formula  symmetry  case  functional  result
tetragonal La3ScPt4  P4/mmm, #123  keeping the Ca3ScPt4 lattice  DFT-PBEsol  avg. NN distance r_NN 2.899 angstrom; mean distance d_avg of the 14 nearest atoms from the La site 3.178 angstrom
orthorhombic InAl3AsSb3  Pmm2, #25  keeping the InAl3PSb3 lattice  DFT-PBEsol  avg. NN distance r_NN 2.601 angstrom; mean distance d_avg of the 4 nearest atoms from the As site 2.510 angstrom
tetragonal Au3BiTe4  I4/mmm, #139  keeping the In3BiTe4 lattice  DFT (r2SCAN)  avg. NN distance r_NN 3.120 angstrom; mean distance d_avg of the 6 nearest atoms from the Au site 3.152 angstrom
orthorhombic MnTa3B4  Pmm2, #25  keeping the TiTa3B4 lattice  DFT (r2SCAN)  avg. NN distance r_NN 2.118 angstrom; mean distance d_avg of the 7 nearest atoms from the Mn site 2.375 angstrom
tetragonal TaZnGa2  P4/mmm, #123  keeping the TaZnAl2 lattice  DFT (r2SCAN)  avg. NN distance r_NN 2.770 angstrom; mean distance d_avg of the 12 nearest atoms from the Ga site 2.783 angstrom
tetragonal TaCr8  I4/mmm, #139  shear strain of +2.25% between the [100] and [001] directions  DFT (r2SCAN)  avg. NN distance r_NN 2.397 angstrom; minimum first-shell coordination distance d_min of Ta 2.560 angstrom; maximum first-shell Ta–neighbour separation r_max 2.931 angstrom
trigonal CrVZrN3  P3m1, #156  +1.5% biaxial strain parallel to (0001), zero out-of-plane strain  DFT-PBEsol  avg. NN distance r_NN 2.107 angstrom; minimum first-shell coordination distance d_min of V 2.080 angstrom; maximum first-shell V–neighbour separation r_max 2.145 angstrom
MgHfPtZn  P42/mmc  +3.6% biaxial strain in the (001) plane, other dimensions held  DFT (r2SCAN)  avg. NN distance r_NN 2.873 angstrom; minimum first-shell coordination distance d_min of Zn 2.873 angstrom; maximum first-shell Zn–neighbour separation r_max 2.873 angstrom
Zr5Mo2  I4/mmm  on the lattice of Nb5Mo2  DFT (r2SCAN)  avg. NN distance r_NN 2.791 angstrom; avg. 1NN shell distance (Zr site) 2.942 angstrom
PbGe3  P3m1  on the lattice of SnGe3  DFT (r2SCAN)  avg. NN distance r_NN 2.509 angstrom; mean distance d_avg of the 4 nearest atoms from the Pb site 2.819 angstrom
gamma-TiAl  P4/mmm  +1% uniaxial strain along [001], other dimensions held  DFT (r2SCAN)  avg. NN distance r_NN 2.812 angstrom; minimum first-shell coordination distance d_min of Al 2.812 angstrom; maximum first-shell Al–neighbour separation r_max 2.857 angstrom
Ta3Nb7  C2/m  +1% biaxial strain in the (010) plane, other dimensions held  DFT (r2SCAN)  avg. NN distance r_NN 2.858 angstrom; minimum first-shell coordination distance d_min of Ta 2.849 angstrom; maximum first-shell Ta–neighbour separation r_max 2.914 angstrom
orthorhombic Ti2V2CN3  Cmmm, #65  uniaxial ε_[001] = +3.6%, ε_⊥ = 0  DFT (r2SCAN)  avg. NN distance r_NN 2.068 angstrom; minimum first-shell coordination distance d_min of Ti 2.076 angstrom; maximum first-shell Ti–neighbour separation r_max 2.134 angstrom
orthorhombic Ti5Co6Ni  Immm, #71  shear strain of +2.25% between the [010] and [100] directions  DFT (r2SCAN)  avg. NN distance r_NN 2.449 angstrom; minimum first-shell coordination distance d_min of Co 2.407 angstrom; maximum first-shell Co–neighbour separation r_max 2.913 angstrom
rhombohedral AlBN2  R3m, #160  keeping the GaBN2 lattice  hybrid DFT (HSE06)  avg. NN distance r_NN 1.663 angstrom; mean distance d_avg of the 4 nearest atoms from the Al site 1.846 angstrom
orthorhombic V6WFe  Amm2, #38  +1% biaxial strain parallel to (001), zero out-of-plane strain  DFT (r2SCAN)  avg. NN distance r_NN 2.547 angstrom; minimum first-shell coordination distance d_min of V 2.535 angstrom; maximum first-shell V–neighbour separation r_max 3.058 angstrom